{"formula": "magnesium metasilicate (MgSiO₃)", "sg": "C2/m", "observed": "MgSiO3 (enstatite, Pbca): band gap = 8.8 eV (300 K, normal-incidence specular reflectance)", "xc": "PBE0@PBE", "calculated band-gap energy [eV]": 7.25}
{"formula": "CaCu₂O₃", "sg": "Pmmn", "case": "Va_{O}⁰ (4-fold site), 24-atom cell", "xc": "GGA-PBE", "average DOS within approximately ±0.4 eV of the Fermi level [states/eV per atom]": 0.330}
{"formula": "aluminum nitride (AlN)", "case": "(101̄0) surface plane, 13.5 Å film", "observed": "AlN (wurtzite, P63mc): electron affinity = 1.9 eV (298 K)", "xc": "DFT-LDA", "electron affinity (EA) [eV]": 3.08}
{"formula": "NaAlAsI", "sg": "Fmmm", "case": "(110) surface plane, 14.7 Å film", "xc": "HSE06@PBE", "electron affinity (EA) [eV]": 3.40}
{"formula": "diiron boride (Fe₂B)", "sg": "I4/mcm", "case": "(101) surface plane, 4.8 Å film", "observed": "Fe2B (I4/mcm): work function = 3.3 eV", "xc": "DFT-LDA", "WF [eV]": 4.33}
{"formula": "CuZnO₂", "case": "(110) slab, about 8 Å thick ({110} on the underlying tetragonal axes)", "xc": "r²SCAN", "remark": "doubtful: the gap is so narrow that the bands may be crossed or inverted", "calculated min. direct gap [eV]": 0.161}
{"formula": "ordered Ga₀.₂Al₀.₈P", "sg": "I4̄m2", "case": "(100) surface plane, 7.8 Å film", "xc": "GGA-PBE", "surface formation energy [J m-2]": 0.86}
{"formula": "ScTlSe₂", "sg": "R3̄m", "case": "(112̄0) surface plane, 5.9 Å film", "xc": "GGA-PBE", "calculated min. direct gap [eV]": 0.814}